DFT results

MgCoRuSn [#216] by r2SCAN with spin–orbit coupling → orbital magnetic moment of cobalt with spins along [1 −1 1] 0.049 μB, orbital magnetic moment of ruthenium with spins along [1 −1 1] 0.012 μB
MnPtAu2 [I4/mmm] by r2SCAN with spin–orbit coupling → Mn orbital magnetic moment (spin quantization axis along c) 0.020 μB, Pt orbital magnetic moment (spin quantization axis along c) 0.039 μB, orbital moment of Pt for a-axis magnetisation 0.026 μB
CoRhSb2 [#164] by r2SCAN with spin–orbit coupling → orbital moment per Co atom for M ∥ [−0.46 −0.91 1] 0.043 μB, orbital moment per Rh atom for M ∥ [−0.46 −0.91 1] 0.005 μB, orbital moment of Co for a-axis magnetisation 0.055 μB
Fe2CoPd9 [P4/mmm] by r2SCAN with spin–orbit coupling → Fe orbital magnetic moment (spin quantization axis along c) 0.066 μB, orbital moment of Fe for a-axis magnetisation 0.064 μB, orbital moment of Co for a-axis magnetisation 0.095 μB
Fe2NiPt3 [#123] by r2SCAN with spin–orbit coupling → Fe orbital magnetic moment (spin quantization axis along c) 0.073 μB, orbital moment of Fe for a-axis magnetisation 0.071 μB, orbital moment of Ni for a-axis magnetisation 0.056 μB
MnPd2Au9 [P4/mmm] by r2SCAN with spin–orbit coupling → Mn orbital magnetic moment (spin quantization axis along c) -0.003 μB, orbital moment of Mn for a-axis magnetisation 0.004 μB
CaYCo4Ge4 [#123] by r2SCAN with spin–orbit coupling → Co orbital magnetic moment (spin quantization axis along c) 0.055 μB, orbital moment of Co for a-axis magnetisation 0.054 μB
Ti2FePd9 [P4/mmm] by r2SCAN with spin–orbit coupling → orbital moment of Fe for a-axis magnetisation 0.057 μB, Fe orbital magnetic moment (spin quantization axis along c) 0.057 μB